Computed values

DD-RSH-CAM predicts that a Sc_Y center in YAG (YAG) has a distance from the Sc atom to its nearest neighbour, O (charge +2) of 2.16 Å, a displacement of the Sc atom from the lattice site (charge +2) of 0.27 Å, a distance from the Sc atom to its nearest neighbour, O (charge -1) of 2.30 Å and a displacement of the Sc atom from the lattice site (charge -1) of 0.00 Å.